orthorhombic HgO was studied in r2SCAN+D3(BJ), where its lowest zone-center optical phonon frequency (negative if imaginary) equals 36.29 cm-1.
WMoIrCo (Pmmm) was studied in DFT (LDA), where its lowest zone-center optical phonon frequency (negative if imaginary) equals 128.7 cm-1.
barium indium telluride (BaIn2Te4) (P4/nbm) was studied in DFT-r2SCAN, where its orientationally averaged effective hole mass (harmonic average) equals 0.711 mₑ.
the Sr-Ni-Au-Cd compound SrNiAuCd (R3m) was studied in DFT-HSE06, where its K0 equals 48 GPa.